Formula; Symmetry; Functional; ΔHf [eV/atom]
Ba2As; Fm-3m; r2SCAN; -1.11